amorphous-phase InGaZnO4, O atom (of a hydroxyl; neighbours Zn at 1.95 Å (which has 4 O), Zn at 2.17 Å (4 O), In at 2.27 Å (6 O); H at 0.972 Å; 0.97 Å from the defect) at interstitial H (charge -1; as a hydroxyl; nearest metals Zn at 2.3 Å, In at 2.4 Å, Zn at 2.4 Å, Zn at 2.5 Å and Zn at 2.8 Å) | r2SCAN meta-GGA (remark: not checked against measurements; a learned potential made the glass; it may ionize in a larger cell; metals trap two of the electrons, and in HSE06 such forms are almost never as stable as charge +1; includes a lasting rearrangement of the glass; without the cell's charged background, about 0.2 eV higher per unit of positive charge; with the core hole its sign may differ) | initial-state O 1s core-level shift (CLS) from the mean O binding energy in the defect-free film 1.14 eV | O 1s BE shift (initial state only, same atom, defective minus pristine) 1.83 eV